Computed values

chalcopyrite CdSnAs2 (I-42d), In substituting for Sn, 1 in 8
functional: r2SCAN
remark: doubtful: the k-mesh, or the interpolation on it, may be too coarse
unit-cell parameter a: 6.160 angstrom
c: 11.95 angstrom
atomic volume change ΔΩ/Ω0: -0.497 %

CdHg6ZnS8 (P-42m), neutral S vacancy (next to 3 Hg and 1 Zn), 32-atom cell, from the pure elements
functional: LDA
remark: doubtful: it includes the strain energy of another functional's geometry
defect formation energy: 2.24 eV